DFT results

We ran r²SCAN+rVV10 on the reaction WF6 → WF5* + F* (dissociative adsorption) on clean aluminum (111) surface (1.10 nm² supercell) (remark: the saddle covers only a later part of the step) and found that its ΔZPE‡ (transition state minus adsorbed state) is 0.03 eV and its zero-point vibrational contribution to the energy of the activated complex, relative to the separated reactants is -0.02 eV.

When the reaction OH* + H2O2 → OOH* + H2O (surface group's replacement) on hydroxylated hexagonal La₂O₃(0001) surface with 10.0 OH/nm² (1.20 nm² supercell) is calculated with r²SCAN+rVV10, the ΔZPE‡ (transition state minus adsorbed state) is -0.06 eV, the zero-point vibrational contribution to the energy of the activated complex, relative to the separated reactants is -0.02 eV and the zero-point vibrational contribution to ΔE_ads in the pre-reaction state is 0.04 eV.

We ran r²SCAN+rVV10 on the reaction H2O → OH* + H* (dissociative adsorption) on adsorbate-free monoclinic WO₃(001) (1.08 nm² supercell) and found that its ΔZPE‡ (transition state minus adsorbed state) is -0.10 eV, its zero-point vibrational contribution to the energy of the activated complex, relative to the separated reactants is 0.03 eV, its zero-point vibrational contribution to ΔE_ads in the pre-reaction state is 0.13 eV and its change in zero-point energy from the separated reactants to the product is 0.11 eV.

We ran r²SCAN+rVV10 on the reaction SiH2Cl2(g) + NH2* → NH(SiH2Cl)* + HCl(g) (exchange with a surface group; the two bonds swap partners) at a surface Ga atom on otherwise bare GaN(10-10) (H adsorbed on a neighbouring N atom, 1.32 nm² slab cell) and found that its ZPE contribution to the barrier height from an intermediate is -0.13 eV, its zero-point vibrational contribution to the energy of the activated complex, relative to the separated reactants is -0.07 eV, its zero-point vibrational contribution to ΔE_ads in the pre-reaction state is 0.09 eV and its zero-point vibrational contribution to the energy of reaction, from isolated reactants to isolated products is -0.10 eV.

We ran r²SCAN+rVV10 on the etch step (*O)SiF3 + NF3(g) → *ONF2 + SiF4(g) (NF3 breaking the last Si-O back bond; once the site has reacted with 1 HF) on amorphous SiO₂ with 4.1 × 10¹⁴ F atoms/cm² (four-coordinate Si site, Si-F = 1.56/1.57/1.57 Å and Si-O = 1.61 Å in the initial state, 1.61 Å bond dissociates, 1.45 nm² periodic cell) (remark: one patch of a glass that a learned potential made; one site of one small amorphous model; the surface is metastable, as it has a lower form) and found that its ΔZPE‡ (relative to the adsorbed state) is -0.03 eV, its zero-point energy difference, transition state minus isolated reactants is -0.01 eV, its vibrational zero-point correction to ΔE_ads of the unreacted molecule is 0.02 eV and its vibrational zero-point energy of the separated products relative to that of the separated reactants is 0.00 eV.

When the ligand transfer F* + AlCl3 → Cl* + AlFCl2, which hands Cl to a top Li atom (originally bonded to 5 F) on LiF (100) (1.18 nm² supercell) is calculated with r²SCAN+rVV10, the zero-point energy correction to the activation barrier, relative to the adsorbed state is 0.03 eV, the zero-point contribution to the energy of the transition state above the separated reactants is 0.07 eV, the change in zero-point energy on adsorption, before reaction is 0.04 eV and the difference in zero-point vibrational energy between the separated products and the separated reactants is 0.00 eV.

When the etch step *OH + *OH → *O + H2O(g) (H2O forming from OH and a neighbouring OH; once the site has reacted with 2 HBr) on clean α-Al₂O₃(1-102) surface (cell area 1.22 nm²) is calculated with r²SCAN+rVV10 (remark: the initial surface may have a lower form), the zero-point vibrational energy correction to the barrier is -0.12 eV and the zero point correction to the reaction energy (separated products) is -0.13 eV.

When the etch step COF2(g) → COF (near the surface, with no covalent bond to it) + F (on 3 Mo) (COF2 breaking its C-F bond) on single-layer MoS₂ with one upper-sublayer S vacancy per 16 upper-sublayer S atoms (cell area 1.40 nm²) is calculated with r²SCAN+rVV10, the ΔZPE‡ (relative to the adsorbed state) is -0.09 eV, the zero-point energy difference, transition state minus isolated reactants is -0.08 eV, the vibrational zero-point correction to ΔE_ads of the unreacted molecule is 0.01 eV and the ΔZPE_rxn (separated reactants → product) is -0.08 eV.

When the etch step *OH + *OH → *O + H2O(g) (H2O forming from OH and a neighbouring OH; once the site has reacted with 2 HCl) on Y₂O₃(111) (bixbyite, Ia-3, clean surface) (cell area 1.94 nm²) is calculated with r²SCAN+rVV10 (remark: the initial surface may have a lower form; the saddle may be that of another motion), the zero-point vibrational energy correction to the barrier is 0.01 eV.

We ran r²SCAN+rVV10 on the reaction TiCl4 → TiCl3* + Cl* (dissociative adsorption) on bare Re(0001) (1.05 nm² cell) (remark: other bonds change too; the saddle covers only a later part of the step) and found that its ΔZPE‡ (transition state minus adsorbed state) is -0.01 eV and its zero-point vibrational contribution to the energy of the activated complex, relative to the separated reactants is 0.00 eV.

We ran r²SCAN+rVV10 on the reaction N-Ta(NH2)2(NMe2)2* + NH3 → N-Ta(NH2)3(NMe2)* + HNMe2 (co-reactant's ligand exchange; following N-H* + Ta(NMe2)5 → N-Ta(NMe2)4* + HNMe2 and then N-Ta(NMe2)4* + NH3 → N-Ta(NH2)(NMe2)3* + HNMe2 and then N-Ta(NH2)(NMe2)3* + NH3 → N-Ta(NH2)2(NMe2)2* + HNMe2; the grafted Ta is bonded to one NH of the surface) on β-Si3N4(0001) with 6.0 NH2 and 6.0 NH per nm² (1.50 nm² cell) and found that its zero-point correction to the barrier height measured from the adsorbed reactants is -0.10 eV, its zero-point correction to E_TS − E(separated reactants) is -0.03 eV, its ΔZPE_ads (pre-reaction state) is 0.07 eV and its vibrational zero-point energy of the separated products relative to the separated reactants is 0.10 eV.

We ran r²SCAN+rVV10 on the reaction Ge-H* + GaMe3 → Ge-Me* + GaHMe2 (ligand's swap with surface hydrogen) on germanium (100)-(2×1) surface, dimer dangling bonds each saturated by one H (1.28 nm² supercell) and found that its ΔZPE‡ (transition state minus adsorbed state) is 0.01 eV, its zero-point vibrational contribution to the energy of the activated complex, relative to the separated reactants is 0.06 eV, its zero-point vibrational contribution to ΔE_ads in the pre-reaction state is 0.05 eV and its zero-point vibrational contribution to the energy of reaction, from isolated reactants to isolated products is 0.01 eV.

We ran r²SCAN+rVV10 on the reaction O-H* + SnBr4 → O-SnBr3* + HBr (first ligand exchange) on monoclinic HfO₂(-111) bearing 2.3 terminal OH and 2.3 bridging OH per nm² (hydroxylated) (cell area 1.31 nm²) and found that its zero-point correction to the activation barrier (from an intermediate) is -0.13 eV, its zero-point correction to E_TS − E(separated reactants) is -0.04 eV, its ΔZPE_ads (pre-reaction state) is 0.01 eV and its vibrational zero-point energy of the separated products relative to the separated reactants is -0.14 eV.

When the etch step CH2F2(g) → CH2F (on 1 Ge) + F (on 1 Si) (CH2F2 breaking its C-F bond) on bare Si0.5Ge0.5(100), with buckled dimers (p(2×2)) (1.22 nm² cell) is calculated with r²SCAN+rVV10 (remark: one random arrangement of the alloy), the ΔZPE‡ (relative to the adsorbed state) is -0.03 eV, the zero-point energy difference, transition state minus isolated reactants is -0.02 eV, the vibrational zero-point correction to ΔE_ads of the unreacted molecule is 0.01 eV and the ΔZPE_rxn (separated reactants → product) is -0.01 eV.

When the ligand transfer F* + AlH(CH3)2 → H* + AlF(CH3)2, which hands H to a top Hf atom (originally bonded to 6 F) on amorphous HfF₄ (1.39 nm² supercell) is calculated with r²SCAN+rVV10 (remark: one site of one small amorphous model), the zero-point energy correction to the activation barrier, relative to the adsorbed state is -0.01 eV, the zero-point contribution to the energy of the transition state above the separated reactants is 0.10 eV, the change in zero-point energy on adsorption, before reaction is 0.1 eV and the difference in zero-point vibrational energy between the separated products and the separated reactants is 0.01 eV.

We ran r²SCAN+rVV10 on the reaction GeH3SiH3(g) → GeH2SiH3* + H* (dissociative adsorption) at neighbouring atoms of two dimers in one row (bare Si and bare Si) on (001)-oriented silicon with a clean 2×1 surface (cell area 2.36 nm²) and found that its zero-point correction to the barrier height measured from the adsorbed reactants is -0.05 eV, its zero-point correction to E_TS − E(separated reactants) is -0.04 eV, its ΔZPE_ads (pre-reaction state) is 0.01 eV and its ZPE contribution to the product energy relative to the separated reactants is 0.02 eV.